Simulation summary

Crystal; Space group; Case; Functional; Remark; Isotropic hf interaction constant a of ⁶⁹Ga [MHz]; Axial hyperfine coupling constant b of ⁶⁹Ga (with A∥ = a + 2b) [MHz]
α-gallium(III) nitride; -; (Va_{Ga} + Va_{N}) complex, charge -1, spin 1/2, about C1 symmetry, nucleus: Ga with 4 N at 1.95 Å, 3.49 Å from the atom with the most spin; HSE06; the isotropic part lacks core polarization; -7.43; 0.47
β-Ga2O3; C2/m; vacancy of Ga, charge -1, spin 1, on the Ga site with 4 O at a mean 1.84 Å, about C2h symmetry, nucleus: Ga with 6 O at 1.93 to 2.10 Å, 3.47 Å from the atom with the most spin, mean of 2 alike; DD-PBE0 on HSE06 geometries; the isotropic part lacks core polarization; -1.02; 0.21
monoclinic IGZO; P2/m; point defect Fe_{Ga}, Ga and Zn ordered in rows, charge 0, spin 5/2, about Cs symmetry, nucleus: Ga with 5 O at 1.87 to 2.17 Å, 3.31 Å from the atom with the most spin, mean of 2 alike; r²SCAN on HSE06 geometries; "the isotropic part lacks core polarization; in a test radical the isotropic part was over 25% off the all-electron value"; 9.05; 0.82